{"compound": "β-gallium oxyhydroxide", "method": "r²SCAN+rVV10", "modulus of elasticity in shear [GPa]": 106, "E-modulus [GPa]": 260}
{"compound": "ScGaO₃(1 0 0) slab", "space_group": "C2/m, monoclinic", "system": "slab: large", "method": "the study of adsorption in HSE06+D4 (starting from r²SCAN's structures)", "ΔE_ads(OH) at the HSE06-D4 level [eV]": 2.17}